Calculated properties

According to r2SCAN, Ni$_{6}$CuZnN$_{2}$ (Pm$\bar{3}$m) (remark: the magnetic order is undecided) has a largest atomic moment of 0.15 μB, a magnetisation of 0.10 T, a size of the spin polarisation at Fermi level of 44 % and a lead of parallel spins over the best other order of 1 meV per magnetic atom.

According to HSE06, pyrochlore Ho$_{2}$V$_{2}$O$_{7}$ has a density of 7.36 g/cm³ and an energy above competing phases of 49 meV/atom.

At the r2SCAN level, BaAu$_{2}$O$_{4}$ (Cmmm) shows a density of 8.04 g/cm³, an energy above competing phases of 91 meV/atom and a cohesive energy of 4.02 eV/atom.

According to HSE06, on the structure from r2SCAN, Gd$_{2}$ZrO$_{5}$ (Cmcm) has an electronic permittivity of 3.54.